DFT results

| formula | symmetry | case | method | remark | anisotropic ¹⁰⁷Ag hyperfine constant b (A_∥ = a + 2b) [MHz] |
|---|---|---|---|---|---|
| wurtzite ZnO | P63mc | Ag on Zn's site next to N on O's site, charge 0, spin 1, about C1 symmetry, nucleus: Ag with 1 N at 2.02 Å and 3 O at 2.15 to 2.25 Å, part of the defect, 2.02 Å from the atom with the most spin | hybrid DFT (HSE06) | transition-metal guests' couplings missed their lab check; the ground state is unsure; rough, as it's sensitive to the k-mesh; the orbital term is left out, and may be large | -18.3 |